compound; space group; case; theory; remark; result
VGeW; I4mm, No. 107; -; SCAN+rVV10; -; E_f -0.10 eV/atom
TaNbV4; F-43m; -; PET-OMat-S (machine-learned potential); -; frequency of the lowest Γ-point optical mode (negative values denote imaginary frequencies) 156.9 cm⁻¹
Pb3BaSe4; Cmmm, No. 65; -; LDA; doubtful; me* 0.13 m_0
VCa2O3; Immm, No. 71; -0.8% strain applied along the [010] axis; HLE16; -; max. atomic spin moment ms 2.874 μ_B